DFT results

| Formula | Space group | System | Method | Remark | Result |
|---|---|---|---|---|---|
| Zn2Cd3Se3Te2 | R3m, No. 160 | - | Stillinger-Weber (force field) | - | elastic tensor component C44 22.18 GPa; Hill-averaged Poisson ratio 0.299; speed of sound (longitudinal, polycrystalline) 3.873 km/s; transverse elastic wave velocity in the polycrystal 2.075 km/s; Debye temperature derived from elastic moduli 227.7 K |
| VRu3 | Pm-3m, No. 221 | - | optB88-vdW | - | elastic tensor component C44 177.7 GPa; Hill-averaged Poisson ratio 0.294; speed of sound (longitudinal, polycrystalline) 6.557 km/s; transverse elastic wave velocity in the polycrystal 3.541 km/s; Debye temperature derived from elastic moduli 489.7 K |
| Hf3RuRh2 | P4/mmm, No. 123 | - | MACE-MPA-0 (machine-learned potential) | - | elastic tensor component C44 54.32 GPa; Hill-averaged Poisson ratio 0.370; speed of sound (longitudinal, polycrystalline) 4.168 km/s; transverse elastic wave velocity in the polycrystal 1.892 km/s; Debye temperature derived from elastic moduli 245.2 K |
| USbTe | P4/nmm | - | MACE-MPA-0 (machine-learned potential) | - | elastic tensor component C44 35.03 GPa; Hill-averaged Poisson ratio 0.273 |
| Y2Pd6In | P-3m1, No. 164 | - | PBEsol | - | elastic tensor component C44 8.33 GPa; Hill-averaged Poisson ratio 0.419 |
| RbTlHg2Sb2 | P-3m1, No. 164 | cell parameters taken from CsTlHg2Sb2 | PBEsol | - | elastic tensor component C44 9.50 GPa; Hill-averaged Poisson ratio 0.295; speed of sound (longitudinal, polycrystalline) 2.232 km/s; transverse elastic wave velocity in the polycrystal 1.204 km/s; Debye temperature derived from elastic moduli 123.1 K |
| Mg6CuGa2 | P-62m, No. 189 | - | SevenNet-l3i5 (machine-learned potential) | - | elastic tensor component C44 15.44 GPa; Hill-averaged Poisson ratio 0.370; speed of sound (longitudinal, polycrystalline) 4.443 km/s; transverse elastic wave velocity in the polycrystal 2.020 km/s; Debye temperature derived from elastic moduli 251.7 K |
| LaPdIn4Ga2 | P4/mmm, No. 123 | - | SevenNet-0 (machine-learned potential) | - | elastic tensor component C44 9.38 GPa; Hill-averaged Poisson ratio 0.421; speed of sound (longitudinal, polycrystalline) 3.184 km/s; transverse elastic wave velocity in the polycrystal 1.178 km/s; Debye temperature derived from elastic moduli 138.8 K |
| YInOS2 | P4/nmm | - | MACE-MPA-0 (machine-learned potential) | - | elastic tensor component C44 26.50 GPa; Hill-averaged Poisson ratio 0.286; speed of sound (longitudinal, polycrystalline) 5.064 km/s; transverse elastic wave velocity in the polycrystal 2.772 km/s; Debye temperature derived from elastic moduli 340.1 K |
| Sc5GaTe4 | I4/m | - | PET-OMat-S (machine-learned potential) | - | elastic tensor component C44 20.23 GPa; Hill-averaged Poisson ratio 0.285; speed of sound (longitudinal, polycrystalline) 4.288 km/s; transverse elastic wave velocity in the polycrystal 2.351 km/s; Debye temperature derived from elastic moduli 266.9 K |
| CuTlS2 | P-4m2, No. 115 | - | PBEsol+D3(BJ) | - | elastic tensor component C44 28.79 GPa; Hill-averaged Poisson ratio 0.370; speed of sound (longitudinal, polycrystalline) 3.970 km/s; transverse elastic wave velocity in the polycrystal 1.804 km/s; Debye temperature derived from elastic moduli 219.0 K |
| Ga6P2AsSb3 | P3m1, No. 156 | - | SevenNet-l3i5 (machine-learned potential) | - | elastic tensor component C44 21.45 GPa; Hill-averaged Poisson ratio 0.293; H_V (empirical estimate) 3.642 GPa; speed of sound (longitudinal, polycrystalline) 4.062 km/s; transverse elastic wave velocity in the polycrystal 2.196 km/s; Debye temperature derived from elastic moduli 248.0 K |
| In2BiP | P-4m2, No. 115 | - | SevenNet-0+D3(BJ) (machine-learned potential) | doubtful: it relaxed to a cell whose proportions differ from the given one's by over 8% | elastic tensor component C44 7.18 GPa; Hill-averaged Poisson ratio 0.411; speed of sound (longitudinal, polycrystalline) 2.878 km/s; transverse elastic wave velocity in the polycrystal 1.117 km/s; Debye temperature derived from elastic moduli 119.3 K |
| GdYIn2Al4 | P4/mmm, No. 123 | - | MACE-MPA-0 (machine-learned potential) | - | elastic tensor component C44 52.78 GPa; Hill-averaged Poisson ratio 0.216; speed of sound (longitudinal, polycrystalline) 4.642 km/s; transverse elastic wave velocity in the polycrystal 2.794 km/s; Debye temperature derived from elastic moduli 331.5 K |
| Mn4Pd4Pt5 | I4/m, No. 87 | - | PET-OMat-S (machine-learned potential) | - | elastic tensor component C44 82.76 GPa; Hill-averaged Poisson ratio 0.340; speed of sound (longitudinal, polycrystalline) 4.147 km/s; transverse elastic wave velocity in the polycrystal 2.042 km/s; Debye temperature derived from elastic moduli 276.0 K |
| InGa3Sb2As2 | R3m, No. 160 | pressure: 8 GPa | r²SCAN | - | elastic tensor component C44 30.43 GPa; Hill-averaged Poisson ratio 0.326; speed of sound (longitudinal, polycrystalline) 4.820 km/s; transverse elastic wave velocity in the polycrystal 2.448 km/s; Debye temperature derived from elastic moduli 281.4 K |
| BaPt2B2 | I4/mmm | - | PET-OMat-S (machine-learned potential) | - | elastic tensor component C44 30.97 GPa; Hill-averaged Poisson ratio 0.274; speed of sound (longitudinal, polycrystalline) 4.159 km/s; transverse elastic wave velocity in the polycrystal 2.320 km/s; Debye temperature derived from elastic moduli 292.3 K |
| Y3Pd2Al | P4/mmm, No. 123 | - | SevenNet-0 (machine-learned potential) | - | elastic tensor component C44 18.73 GPa; Hill-averaged Poisson ratio 0.390; speed of sound (longitudinal, polycrystalline) 4.025 km/s; transverse elastic wave velocity in the polycrystal 1.712 km/s; Debye temperature derived from elastic moduli 204.2 K |
| CuNiPt6 | I4/mmm, No. 139 | - | EAM (force field) | - | elastic tensor component C44 89.27 GPa; Hill-averaged Poisson ratio 0.375; speed of sound (longitudinal, polycrystalline) 4.116 km/s; transverse elastic wave velocity in the polycrystal 1.843 km/s; Debye temperature derived from elastic moduli 257.4 K |
| La2SnBr2 | R-3m, No. 166 | - | PET-OMat-S+D3(BJ) (machine-learned potential) | - | elastic tensor component C44 10.51 GPa; Hill-averaged Poisson ratio 0.274 |
| Mg3Y2O6 | R3m | - | MACE-MPA-0 (machine-learned potential) | - | elastic tensor component C44 49.25 GPa; Hill-averaged Poisson ratio 0.304; speed of sound (longitudinal, polycrystalline) 6.598 km/s; transverse elastic wave velocity in the polycrystal 3.503 km/s; Debye temperature derived from elastic moduli 481.8 K |
| LiCu3 | Pm-3m, No. 221 | - | WC | - | elastic tensor component C44 76.14 GPa; Hill-averaged Poisson ratio 0.327; speed of sound (longitudinal, polycrystalline) 4.899 km/s; transverse elastic wave velocity in the polycrystal 2.485 km/s; Debye temperature derived from elastic moduli 369.1 K |
| SmLa2O4Cl | P4/mmm, No. 123 | - | r²SCAN | - | elastic tensor component C44 -2.30 GPa; maximum local spin moment 4.997 μB |
| La2AgGa | Fm-3m, No. 225 | cell parameters taken from La2AgSi | PBEsol | - | elastic tensor component C44 29.51 GPa; Hill-averaged Poisson ratio 0.393; speed of sound (longitudinal, polycrystalline) 3.357 km/s; transverse elastic wave velocity in the polycrystal 1.408 km/s; Debye temperature derived from elastic moduli 161.2 K |